Calculated properties

## Si2N2O on (001)-oriented Si, Si dangling bond (backed by three Si, a centre of the Pb family) near the interface, 0.8 Å into the Si from interface 1, total charge 0, reaction: Si-H + HF → Si-F + H2
HISS results
remark: one path at one site in one model; an end point may not be fully relaxed; more than one step, with one saddle converged; not checked against measurements
energy of the transition state relative to the neutral passivated site alone and HF in the gas: 1.25 eV

## near-interface Ga dangling bond backed by three N, Si3N4 on the polar faces of GaN, 0.6 Å into the GaN from interface 1, the Ga face, (0001), of GaN against Si3N4, total charge 0, reaction: among the atoms of Ga-H + HF, a step that breaks Ga-H, Ga-F, Si-F and N-H and forms Ga-F and H-H
DFT-r2SCAN results
remark: one path at one site in one model; a more direct path may be much lower; not checked against measurements
energy of the transition state relative to the neutral passivated site alone and HF in the gas: 0.74 eV

## As DB [one Al, one Ga, one In back-bonded] near the Al2O3/As-terminated In0.5Ga0.5As(001) interface, 1.0 Å into the In0.5Ga0.5As from interface 2, the lower As-terminated (001) face of In0.5Ga0.5As against Al2O3, total charge 0, reaction: As-H + HF → As-F + H2
r2SCAN+rVV10 results
remark: one path at one site in one model; an end point may not be fully relaxed; more than one step, with one saddle converged; not checked against measurements
energy of the transition state relative to the neutral passivated site alone and HF in the gas: 0.69 eV

## a Si dangling bond (backed by two Si and one O) near the interface of SiO2 on Si(001), 1.2 Å into the Si from interface 1, total charge 0, reaction: Si-H + HF → Si-F + H2
r2SCAN+rVV10 results
remark: one path at one site in one model; not checked against measurements
energy of the transition state relative to the neutral passivated site alone and HF in the gas: 0.83 eV
energy of the final state relative to the neutral passivated site alone and HF in the gas: -1.50 eV
reaction energy from separated reactants to separated products: -1.39 eV

## a Ga dangling bond (backed by three N) near the interface of Si3N4 on the polar faces of Al0.25Ga0.75N, 0.6 Å into the Al0.25Ga0.75N from interface 1, the metal face, (0001), of Al0.25Ga0.75N against Si3N4, total charge 0, reaction: Ga-H + HF → Ga-F + H2
r2SCAN+rVV10 results
remark: one path at one site in one model; the bonds that change differ from those named; a doubtful saddle; no saddle lies above both ends; not checked against measurements
energy of the transition state relative to the neutral passivated site alone and HF in the gas: 1.67 eV

## Si dangling bond with mixed Ge/O/Si backbonding near the interface of a HfO2/SiO2 stack on Si0.75Ge0.25(001) pseudomorphic to Si, 0.6 Å into the Si0.75Ge0.25 from interface 1, the upper (001) face of Si0.75Ge0.25 against SiO2, total charge 0, reaction: Si-H + HF → Si-F + H2
DFT-HSE06 results
remark: one path at one site in one model; more than one step, with one saddle converged; not checked against measurements
energy of the transition state relative to the neutral passivated site alone and HF in the gas: 1.44 eV

## silicon dangling bond with two Si neighbors and one O neighbor, near the interface of a HfO2/SiO2 bilayer on Si(001), 0.5 Å into the Si from interface 4, the lower (001) face of Si against SiO2, total charge 0, reaction: among the atoms of Si-H + HF, a step that breaks Si-H, O-H and Hf-F and forms Si-F, Hf-H and H-H
DFT-HSE06 results
remark: one path at one site in one model; a more direct path may be much lower; not checked against measurements
energy of the transition state relative to the neutral passivated site alone and HF in the gas: 1.28 eV

## Si4O5N2 on Si(001), Si dangling bond (backed by three Si, a centre of the Pb family) near the interface, 0.9 Å into the Si from interface 1, total charge 0, reaction: Si-H + HF → Si-F + H2
DFT-HSE06 results
remark: one path at one site in one model; not checked against measurements
energy of the transition state relative to the neutral passivated site alone and HF in the gas: 2.13 eV
energy of the final state relative to the neutral passivated site alone and HF in the gas: 0.17 eV
reaction energy from separated reactants to separated products: -0.51 eV

## C dangling bond (three Si back bonds) near the interface of SiO2 with the polar faces of 4H-SiC, 0.8 Å into the 4H-SiC from interface 2, the C face, (000-1), of 4H-SiC against SiO2, total charge 0, reaction: C-H + HF → C-F + H2
HISS results
remark: one path at one site in one model; more than one step, with one saddle converged; not checked against measurements
energy of the transition state relative to the neutral passivated site alone and HF in the gas: 5.60 eV